Computed values

compound & case & functional & remark & result \\
\hline
Si(100)-(2×1):H,OH with one of each on every dimer and all OH along the same edge of the row & Cl atom (bonded to Si of the surface) of reacted SiHCl3 (split into Cl2H2OSi (with OH from the slab, with no bond to the surface) and Cl (on Si)), areal coverage of 0.85 per square nanometer & r²SCAN ΔSCF on r²SCAN+rVV10 geometries & not checked against measurements; other products may be lower & EB(Cl 2p3/2) − EB(Cl 2p3/2, Cl bonded to Si in SiHCl3 gas) -3.02 eV; Cl 2p3/2 initial-state shift vs. Si-bound Cl in SiHCl3(g) -0.85 eV; Cl 2p3/2 final-state shift (screening part only) vs. Si-bonded Cl in SiHCl3(g) -2.17 eV \\
hydroxylated (0001) surface of α-Al2O3 with a bridging OH density of 15.3 nm⁻² & Cl atom (bonded to B; accepting 2 H bonds from O; one of 3 alike) of intact adsorbed BCl3, areal coverage of 0.73 per square nanometer & r²SCAN ΔSCF on r²SCAN+rVV10 geometries & not checked against measurements; a bond of the surface opens & EB(Cl 2p3/2) − EB(Cl 2p3/2, Cl bonded to B in BCl3 gas) -3.34 eV; Cl 2p3/2 initial-state shift vs. B-bound Cl in BCl3(g) -2.20 eV; Cl 2p3/2 final-state shift (screening part only) vs. B-bonded Cl in BCl3(g) -1.14 eV \\
pristine monoclinic HfO2(-111) & Cl atom (bonded to 2 Hf of the surface) of the adsorbed product of the step MoO2Cl2 → MoO2Cl* + Cl*, areal coverage of 0.76 per square nanometer & HSE06 ΔSCF on r²SCAN+rVV10 geometries & not checked against measurements; the product may have lower forms & EB(Cl 2p3/2) − EB(Cl 2p3/2, Cl bonded to Mo in MoO2Cl2 gas) -3.13 eV \\
amorphous InGaZnO4 with 6.9 OH per nm² & Cl atom (bonded to Ga of the surface) of reacted MoO2Cl2 (split into ClMoO2 (on O) and Cl (on Ga)), coverage 0.86 per nm² & PBEsol ΔSCF on r²SCAN+rVV10 geometries & not checked against measurements; one small patch, and a learned potential made the glass; the surface is metastable, as it has a lower form; other products may be lower & EB(Cl 2p3/2) − EB(Cl 2p3/2, Cl bonded to Mo in MoO2Cl2 gas) -3.13 eV \\
bare Mo(110) & Cl atom (bonded to Al) of intact adsorbed AlCl3, coverage 0.89 per nm² & PBEsol ΔSCF on r²SCAN+rVV10 geometries & not checked against measurements; at best metastable, as a reacted form is lower; a charge-transfer final state, so the main line may lie higher & Cl 2p3/2 BE shift (after adding the work function of the surface without adsorbates, reference: Cl attached to Al in AlCl3 vapor) -3.05 eV \\
Ru(0001)-p(2×2)-O (θ = 1/4, hcp sites) & Cl atom (bonded to 3 Ru of the surface) of reacted MoOCl4 (split into Cl3MoO (on O and Ru) and Cl (on Ru)), areal coverage of 0.99 per square nanometer & r²SCAN ΔSCF on r²SCAN+rVV10 geometries & not checked against measurements; other products may be lower & Cl 2p3/2 BE shift (after adding the work function of the surface without adsorbates, reference: Cl attached to Mo in MoOCl4 vapor) -2.17 eV; initial-state Cl 2p3/2 chemical shift referenced to Mo-bonded Cl in the free MoOCl4 molecule, after adding the surface's pre-adsorption work function 0.44 eV; screening term in ΔEB(Cl 2p3/2) relative to Mo-bound Cl in MoOCl4(g), with the adsorbate-free work function φ added to the Fermi-referenced EB -2.61 eV \\
bare C54-TiSi2(001) & Cl atom (bonded to Zr, and to Ti of the surface; Cl-Zr 2.51 Å, Cl-surface Ti 2.45 Å; one of 2 alike) of intact adsorbed ZrCl4, coverage 0.64 per nm² & RPBE ΔSCF on r²SCAN+rVV10 geometries & not checked against measurements; the thin slab distorts; the surface is metastable, as it has a lower form; partly dissociated, with a bond stretched by over 18% & Cl 2p3/2 BE shift (after adding the work function of the surface without adsorbates, reference: Cl attached to Zr in ZrCl4 vapor) -3.06 eV \\
bare TiN(100) & Cl atom (bonded to Ti of the surface; one of 2 alike) of the adsorbed product of the step MoO2Cl* → MoO2* + Cl* (earlier: MoO2Cl2 dissociates at its bond to Cl), coverage 0.86 per nm² & r²SCAN ΔSCF on r²SCAN+rVV10 geometries & not checked against measurements; the product may have lower forms & Cl 2p3/2 BE shift (after adding the work function of the surface without adsorbates, reference: Cl attached to Mo in MoO2Cl2 vapor) -5.90 eV; initial-state Cl 2p3/2 chemical shift referenced to Mo-bonded Cl in the free MoO2Cl2 molecule, after adding the surface's pre-adsorption work function -3.69 eV; screening term in ΔEB(Cl 2p3/2) relative to Mo-bound Cl in MoO2Cl2(g), with the adsorbate-free work function φ added to the Fermi-referenced EB -2.21 eV \\